DFT results

| formula | system | theory | saddle-point distance R(Al···N) of the bond formed in the reaction [angstrom] | saddle-point distance R(H···O) of the bond formed in the reaction [angstrom] | H–H separation in the transition state (bond formed in the reaction) [angstrom] | saddle-point distance R(N···H) of the bond broken in the reaction [angstrom] | saddle-point distance R(O···H) of the bond broken in the reaction [angstrom] | saddle-point distance R(Al···H) of the bond broken in the reaction [angstrom] |
|---|---|---|---|---|---|---|---|---|
| α-cristobalite SiO2(101) at a hydroxyl coverage of 4.9 nm⁻² (one OH per silanol Si) | reaction O-AlH2(NEtMe2)* + NH3 → O-AlH(NH2)(NEtMe2)* + H2 (co-reactant's ligand exchange; following O-H* + AlH3(NEtMe2) → O-AlH2(NEtMe2)* + H2; the grafted Al is bonded to one O of the surface), 1.63 nm² cell | r2SCAN+rVV10 | 1.98 | 1.86 | 0.84 | 1.04 | 1.52 | 1.92 |